Calculated properties

wurtzite AlN (P6_3mc), defect pair of substitutional Si on the Al site and substitutional Ge on the Al site, charge +1, spin 1/2, about Cs symmetry, nucleus: Al with 4 N at 1.88 to 1.90 Å, 3.13 Å from the atom with the most spin, mean of 2 alike; r²SCAN on HSE06 geometries (remark: this charge is never the stable one; the isotropic part lacks core polarization); ²⁷Al isotropic hyperfine coupling constant: -10.1 MHz; axial part b of the aluminum-27 hyperfine interaction (A∥ = A_iso + 2b): 0.26 MHz
breakdown of CNH already adsorbed on Al/Ru-terminated RuAl(110) into NH* and adsorbed C; harmonic transition-state theory on r²SCAN+rVV10//rev-vdW-DF2 (remark: the same calculation in rev-vdW-DF2 missed its lab check on barriers; the slab's lower magnetic state isn't used); log10(kf/s⁻¹) at 200 °C: 1.4; log10(kf/s⁻¹) at 300 °C: 3.2; log10(kf/s⁻¹) at 400 °C: 4.5; log10 of the reverse rate constant in s⁻¹ at 300 °C, per site at unit coverages: -2.7